Computed values

Task: estimate the SevenNet-l3i5 (machine-learned potential) result for Sn3Ni4Sb (C2/m).
Answer: bulk modulus 116 GPa

Task: estimate the SevenNet-l3i5 (machine-learned potential) result for Mo2TaSi2C5 (P3m1).
Answer: formation energy 0.2 eV/atom